[PBE0-1/3] Zn2As2O7 (P-1): calculated Eg = 5.71 eV
[GGA-PBEsol] Ag5PdAl (P1), at 16 GPa: atomic volume = 14.6 Å3/atom